DFT results

According to r²SCAN, K₃CaF₆ (potassium calcium fluoride) (#14) has a net magnetic moment of 0.10 μB per atom. According to r²SCAN, Na₂AgPbF₈ (sodium silver lead fluoride) (#65) has a net magnetic moment of 0.00 μB per atom.